When MgFeO3 (Pnma) is calculated with r²SCAN+U, the nearest neighbours (Fe–O) is 1.91 Å and the nearest neighbours (Mg–O) is 2.05 Å.